lone copper adatom on suspended monolayer 1H-MoSe2 with one Mo vacancy and its entire first Se coordination shell of six atoms also vacant / RPBE on r²SCAN+rVV10 geometries (remark: the same calculation in r2SCAN+rVV10 missed its lab check; the empty opening is metastable) / E_sheet + E_free atom − E_sheet+atom at the most stable site 3.75 eV / ΔE at the most stable site, relative to an adatom on the defect-free sheet -3.08 eV
amorphous In-Zn oxide (In:Zn = 1:1), O atom (bonded to 2 In and 2 Zn; 2.78 Å from the defect) at an O vacancy (charge 0; the missing O was bonded to 2 In and 3 Zn; nearest metals Zn at 1.7 Å, In at 2.0 Å, Zn at 2.2 Å, Zn at 2.6 Å and In at 2.6 Å) / r²SCAN (remark: such values missed their lab check; a learned potential made the glass) / ¹⁷O C_Q -2.41 MHz / quadrupolar asymmetry 0.47
NH2/NH-terminated amorphous Si3N4 (4.3 NH2/nm², 4.3 NH/nm²), reaction C3H7Cl2Si* + H2O → C3H8Cl2OSi + H* at a full inhibitor layer of trichloro(propyl)silane (bound by Si(nPr)Cl3 + H* → SiC3H7Cl2* + HCl; 2.6 per nm²), supercell area 1.16 nm², p_gas = 10 Pa / transition-state theory on ωB97M-V//r²SCAN+rVV10 (remark: r2SCAN+rVV10 missed its lab check on layers' densities and losses; its edge-sharing tetrahedra may be unusually reactive; one patch of a glass that a learned potential made; the slab has a lower form) / E_a for desorption of the gaseous product (Arrhenius, 250 °C) 0.79 eV / log10 of the desorption rate constant of the gaseous product in s⁻¹ at 250 °C 10.3
the gas-phase dissociative electron attachment e⁻ + Y(iPr-fmd)2 → Y(iPr-fmd) + iPr-fmd⁻, iPr-fmd: N,N'-diisopropylformamidinato / PBE0-D3(BJ)//ωB97X-D3(BJ) (remark: not checked against measurements) / reaction threshold energy from thermochemistry at 0 K 2.91 eV
BHOH/Mo(110) adsorption system / rev-vdW-DF2 / shortest interfacial B–Mo bond, adsorbate B to surface Mo 2.19 angstrom / shortest interfacial H–Mo bond, adsorbate H to surface Mo 1.84 angstrom / B–H bond distance in the adsorbate 1.34 angstrom / B–O bond distance in the adsorbate 1.37 angstrom / O–H bond distance in the adsorbate 0.97 angstrom
amorphous Ga-Zn oxide (Ga:Zn = 1:5), Zn atom (neighbours O at 1.95, 1.96, 1.98 and 2.12 Å; nearest metal Zn at 2.75 Å; 2.27 Å from the defect) at an O vacancy (charge +1; the missing O was bonded to 1 Ga and 3 Zn; nearest metals Ga at 1.8 Å, Zn at 2.3 Å, Zn at 2.3 Å, Zn at 2.4 Å and Zn at 3.5 Å) / HSE06 on r²SCAN geometries (remark: a learned potential made the glass; this form is never the stable one in HSE06) / N_s↑ − N_s↓ in the atom's PAW sphere 0.000 electrons / α minus β p-electron population in the atom's PAW sphere 0.002 electrons / d-orbital spin population in the atom's PAW sphere 0.006 electrons
freestanding HfO2 membrane with (100) faces and 12 cation layers, derived from the antipolar orthorhombic Pbca polymorph, indexing cell: 10.0 × 5.2 × 5.0 Å, adsorbates: none / r²SCAN+rVV10 (remark: not checked against measurements) / average cation Bader charge in cation layer 1 from the surface (averaged over both surfaces) 2.57 e / average cation Bader charge in cation layer 2 from the surface (averaged over both surfaces) 2.65 e / average cation Bader charge in cation layer 3 from the surface (averaged over both surfaces) 2.66 e / average cation Bader charge in cation layer 4 from the surface (averaged over both surfaces) 2.66 e / average cation Bader charge in cation layer 5 from the surface (averaged over both surfaces) 2.66 e / average cation Bader charge in cation layer 6 from the surface (averaged over both surfaces) 2.66 e
a-InGaZnO (In:Ga:Zn = 3:2:1), Zn atom (neighbours O at 1.98, 2.06, 2.09 and 2.19 Å; H at 1.81 Å; nearest metal In at 3.15 Å; 1.81 Å from the defect) at interstitial H (charge -1; as H on metal; nearest metals Zn at 1.8 Å, In at 1.9 Å, Ga at 2.9 Å, Zn at 3.1 Å and In at 3.1 Å) / HSE06 on r²SCAN geometries (remark: such values missed their lab check; a learned potential made the glass; usually not the lowest form at this charge; the sign means little, as η is near 1) / nuclear quadrupole coupling constant C_Q of ⁶⁷Zn 6.3 MHz / quadrupolar asymmetry 0.99